amorphous SiO2 with 4.1 OH per nm², reaction OH* + PhSH → SPh* + H2O (PhSH = benzenethiol), 1.45 nm² cell by rev-vdW-DF2//r2SCAN+rVV10 (remark: not checked against measurements; one patch of a glass that a learned potential made; the slab has a lower form) → ΔE$_{rxn}$ (separated reactants → adsorbed products) -0.01 eV, overall reaction energy, separated reactants to separated products 0.22 eV, ΔE$_{des}$ (gaseous product) 0.23 eV
amorphous TiO2 with 4.1 OH per nm², reaction O-H* + Hf(NO3)4 → O-Hf(NO3)3* + HNO3, 1.46 nm² cell by r2SCAN+rVV10 (remark: not checked against measurements; one patch of a glass that a learned potential made) → ΔE$_{rxn}$ (separated reactants → adsorbed products) -1.10 eV, overall reaction energy, separated reactants to separated products -0.16 eV, ΔE$_{des}$ (gaseous product) 0.94 eV
*MoO(OH)Br$_{2}$ + *H → *MoOBr$_{2}$ + *H$_{2}$O on Mo(110) by RPBE//rev-vdW-DF2 (remark: this method puts whole depositions too far uphill) → ΔE of reaction with adsorbates at infinite separation 1.10 eV
bare Ru(0001), reaction [C5H14NSi]* + Hf(OiPr)4 → OiPr* + [C5H14NSi]Hf(OiPr)3* (Hf(OiPr)4 = tetraisopropoxohafnium) at a full inhibitor layer of (dimethylamino)trimethylsilane (bound by SiMe3(NMe2) → SiC5H14N* + ½ H2; 1.9 per nm²), 1.57 nm² cell by r2SCAN+rVV10 (remark: not checked against measurements) → ΔE$_{rxn}$ (separated reactants → adsorbed products) 0.25 eV